| Crystal | Symmetry | Theory | Wigner coherence term as a fraction of the total lattice thermal conductivity at 600 K (r2SCAN, Boltzmann transport) [%] | r2SCAN Boltzmann-transport lattice thermal conductivity anisotropy (highest/lowest direction) at 600 K | Lowest principal lattice thermal conductivity at 600 K from the phonon Boltzmann equation with r2SCAN force constants [W/m·K] | Average relative linewidth ⟨Γ/ω⟩ at 600 K from the r2SCAN phonon Boltzmann equation [%] | Average κ_L (r2SCAN, 600 K) [W/m·K] |
|---|---|---|---|---|---|---|---|
| AcTaO4 | No. 14 | Boltzmann equation in r²SCAN | 43.00 | 1.56 | 1.23 | 6.80 | 1.64 |
| kappa-Al2O3 | - | Boltzmann equation in r²SCAN | 36.00 | 1.39 | 4.19 | 3.00 | 4.87 |
| SmTaO4 | No. 13 | Boltzmann equation in r²SCAN | 12.00 | 1.48 | 3.05 | 3.90 | 3.84 |